{"formula": "AlZn8Mg7OF31", "sg": "Cmm2", "xc": "HSE06", "calculated smallest direct band-gap energy Eg,dir [eV]": 4.97}
{"formula": "SrTa2O6", "sg": "P-31m", "experimental value": "SrTa2O6 (orthorhombic, Pnma): band gap 4.4 eV", "xc": "HSE06", "calculated smallest direct band-gap energy Eg,dir [eV]": 6.06}